Calculated properties

HISS run on Ag3Al in P-6m2, (11-20) surface, 4.3 Å film (remark: doubtful: it includes the strain energy of another functional's geometry) finished: γ_surf = 1.08 J/m²
HLE16 run on PoI4 in P-1, no. 2, Se_I defect (2-fold site), 1 out of 24 finished: total spin moment per cell = 0.997 μ_B, highest spin moment of any atom = 0.438 μ_B
HSE12s run on PdPt4Fe5 in P2/m, no. 10, (110) surface plane, 4.6 Å thick layer (remark: doubtful: it includes the strain energy of another functional's geometry) finished: γ_surf = 1.81 J/m²
hybrid DFT (HSE06) run on Nb6Ta in I4/mmm, no. 139, Ta_Nb[0] defect (site 2 of 3), 35-atom host supercell finished: electronic density of states near the Fermi level (within about 0.4 eV) = 1.179 states/eV per atom
r2SCAN+D3(BJ)-ATM run on ZrTiSi2O8 in Cm, Nb substituting for Ti, 1 in 4 finished: total spin moment per cell = 1 μ_B, highest spin moment of any atom = 0.468 μ_B
DFT (r2SCAN) run on Ti5Zn4Al in P4/mmm, (110) surface, 7.9 Å film finished: average nearest-neighbour interatomic distance = 2.726 Å, film thickness t from the outermost nuclear positions = 6.006 Å, min. internuclear distance = 2.686 Å
GAM run on rocksalt CeO, (001) surface plane, 12.3 Å thick layer finished: electronic density of states near the Fermi level (within about 0.2 eV) = 5.020 states/eV per atom
hybrid DFT (HSE06) run on Sr3Al2SnGe in Imm2, (100) surface, 6.5 Å film finished: calculated electronic band gap = 0.00 eV
hybrid DFT (HSE06) run on ZnNb2Hf2 in I4/mmm, no. 139 (remark: doubtful: it includes the strain energy of another functional's geometry) finished: formation enthalpy = -0.09 eV per atom
DFT (PBEsol) run on Hf2MoPtSi2 in Pmc21, (010) surface, 15.4 Å film finished: work function φ = 4.33 eV
HISS run on GaZnCuY3Mg3 in P3, no. 143, C_i[0] defect, 27-atom host supercell finished: electronic density of states near the Fermi level (within about 0.4 eV) = 0.528 states/eV per atom
r2SCAN+SOC run on NbY4N5 in I4, no. 79, (110) surface plane, 15.8 Å thick layer finished: electronic density of states near the Fermi level (within about 0.2 eV) = 0.340 states/eV per atom